{"compound": "V_O in amorphous In-Ge-O (In:Ge = 5:1 at. ratio)", "system": "electron chemical potential at the CBM, ½O2 as the reservoir", "method": "HISS", "remark": "a learned potential made the glass; not checked against measurements; some of its traps are shallow in r2SCAN, and may ionise in a larger cell; at some sites another trap is over 1 eV lower", "σ(E_f) over sites, q = 0 [eV]": 0.46}
{"compound": "TiB2", "space_group": "P6/mmm", "system": "Cr impurity, rich limits from the elemental reference phases or the onset of spontaneous vacancy formation, neglecting secondary compound phases", "method": "r2SCAN", "remark": "not checked against measurements; may not be converged with the cell's size; this route is in doubt", "equilibrium activation energy for diffusion by the interstitial mechanism, relative to its most stable site (Ti-rich limit) [eV]": 7.51, "equilibrium activation energy for diffusion by the interstitial mechanism, relative to its most stable site (B-rich limit) [eV]": 10.87}
{"compound": "amorphous InGaZnO4 with 6.9 OH/nm²", "system": "band of the Ga-O stretch of OH bonded to Ga (mixed with the Al-C stretch of CH3 bonded to Al; the higher in wavenumber of 2 such; 2 modes per cell) at the reacting site after the step O-H* + O-AlMe2* → (O)2AlMe* + CH4 (earlier: AlMe3 monomer binds at O-H and loses Me as CH4), simulation cell of 1.2 nm²", "method": "PBEsol", "remark": "one small patch, and a learned potential made the glass; another conformer than in r2SCAN+rVV10; the product may have lower forms", "average interatomic distance in the bonds that stretch [Å]": 1.780}
{"compound": "first intermediate in the aqueous cleavage of the Si-O bond of Si(OH)3-OB(OH)2 (a cluster model of borosilicate glass) by HF2⁻ with NH4⁺", "system": "3 further explicit waters, etchant at 1 mol/L, its parts already together, associative path; at this point: adduct", "method": "B3LYP-D4/C-PCM", "Si-O bond distance (bond to the leaving group) [Å]": 1.716, "Si–F distance to the incoming group [Å]": 1.737, "entering group–reaction centre–leaving group bond angle [°]": 177}
{"compound": "C-type Y2O3", "system": "Ge incorporated on the Y sublattice, Y site, CN = 6 (O), d_avg = 2.28 Å, M = 0 μB (q = +1), 1 μB (q = 0)", "method": "HSE06", "remark": "one charge is never the lowest (negative U); one vibration describes it poorly; such values missed their lab check", "Huang-Rhys parameter for charge state +1, from the relaxed geometry of charge state 0": 38, "effective phonon energy at charge +1, +1/0 configuration coordinate [meV]": 65, "effective phonon energy at charge 0, +1/0 configuration coordinate [meV]": 26}
{"compound": "Al–CH3 bond cleavage in Al(acac)(CH3)2* giving Al(acac)(CH3)* + CH3* on Cu(111)", "system": "acac: acetylacetonate", "method": "RPBE//rev-vdW-DF2", "remark": "the reactant is unbound in this method, so this means little", "reaction barrier measured from the adsorbed reactant [eV]": 1.17}
{"compound": "gas-phase ion-pair formation e⁻ + Nb(tBu)Cl4 → Nb(tBu)Cl3⁺ + Cl⁻ + e⁻", "method": "PBE0-D3(BJ)//ωB97X-D3(BJ)", "remark": "not checked against measurements", "reaction threshold energy from thermochemistry at 0 K [eV]": 6.39}
{"compound": "Mo(111) slab with a single Ti-for-Mo substitution at 5.2 Å depth", "method": "rev-vdW-DF2", "remark": "this method missed its lab check on pure metals", "formation energy of substitutional Ti on the Mo site (referenced to the elemental solids) [eV]": -0.59}
{"compound": "a-In-Zn-O (cation ratio In:Zn = 5:1)", "system": "O atom (bonded to 3 In and 1 Zn; 3.34 Å from the defect) at interstitial H (charge -1; as a hydroxyl; nearest metals Zn at 2.5 Å, Zn at 2.7 Å, In at 2.8 Å, In at 2.8 Å and In at 2.9 Å)", "method": "HSE06 on r²SCAN geometries", "remark": "such values missed their lab check; a learned potential made the glass; it may ionize in a larger cell; metals trap two of the electrons, and in HSE06 such forms are almost never as stable as charge +1", "C_Q(¹⁷O) [MHz]": 2.33}
{"compound": "PtAl2", "space_group": "Fm-3m", "system": "Fe incorporated on the Al sublattice, rich limits from the elemental reference phases or the onset of spontaneous vacancy formation, neglecting secondary compound phases", "method": "r2SCAN", "remark": "not checked against measurements", "dissolution energy of Fe from bulk Fe (Pt-rich) [eV]": 0.23, "dissolution energy of Fe from bulk Fe (Al-rich) [eV]": 1.68}
{"compound": "GaN", "system": "S–Sc defect pair (S_N–Sc_Ga), charge +1, C3v symmetry, local vibrational mode: the highest of 2, 2-fold degenerate, in a phonon gap", "method": "r2SCAN", "remark": "its lab check passed, but had no case like this", "harmonic isotope shift for ³²S → ³⁴S at the S atom of the defect [cm-1]": -8.8}
{"compound": "gaseous Si(OH)(OEt)", "system": "name: ethoxo(hydroxo)silicon", "method": "binary-encounter-Bethe (BEB) theory on G0W0 levels//ωB97X-D3(BJ)", "remark": "not checked against measurements", "kiz (Maxwellian, Te = 2 eV) [m³/s]": 3e-16, "kiz (Maxwellian, Te = 3 eV) [m³/s]": 2.4e-15, "kiz (Maxwellian, Te = 5 eV) [m³/s]": 1.6e-14, "kiz (Maxwellian, Te = 10 eV) [m³/s]": 8.5e-14}
{"compound": "2-atom nickel cluster supported on the bare (10-10) surface of wurtzite ZnO", "system": "putative global minimum, unreacted with the surface", "method": "PBEsol", "remark": "the same calculation in r2SCAN+rVV10 missed its lab check; the intact adatom is only metastable", "energy gain per atom on clustering of isolated adatoms (positive if clustering is favourable) [eV]": 0.50, "dissociation energy for loss of one atom as an isolated adatom [eV]": 0.99}
{"compound": "gaseous SiH2=NH", "system": "name: silanimine", "method": "G0W0@ωB97X-D3(BJ)//ωB97X-D3(BJ)", "ionization energy of occupied level 1, counted from the highest, degenerate levels grouped [eV]": 10.1, "ionization energy of occupied level 2, counted from the highest, degenerate levels grouped [eV]": 10.2, "ionization energy of occupied level 3, counted from the highest, degenerate levels grouped [eV]": 13.6, "ionization energy of occupied level 4, counted from the highest, degenerate levels grouped [eV]": 14.9, "ionization energy of occupied level 5, counted from the highest, degenerate levels grouped [eV]": 18.0}
{"compound": "4H-SiC(0001), with one H on each top Si atom", "system": "etch step (*C)3Si• + PF5(g) → (*C)3SiF + PF4(g) (the dangling bond taking F from PF5), 0.98 nm² cell", "method": "rev-vdW-DF2//r²SCAN+rVV10", "remark": "r2SCAN+rVV10 missed its lab check on barriers; on the hexagonally stacked one of this polytype's two terraces; semilocal DFT tends to lower or remove radicals' barriers", "reaction barrier measured from the adsorbed initial state [eV]": 0.45, "relative TS energy (separated reactants = 0) [eV]": 0.25, "ΔE‡_rev (adsorbed products → TS) [eV]": 1.61, "ΔE_overall (maximum of later-state minus earlier-state energy, incl. desorption) [eV]": 0.45}
{"compound": "clean m-ZrO2 (001) surface", "system": "etch step HF(g) → F (on 1 Zr) + H (on 1 O), with the surface's Zr-O formed, and Zr-O parted (HF splitting its H-F bond, starting over Zr and O), in-plane cell area of 1.07 nm²", "method": "r²SCAN+rVV10", "remark": "the surface is metastable, as it has a lower form", "ΔE_ZPE for forming the product from the separated reactants [eV]": 0.11}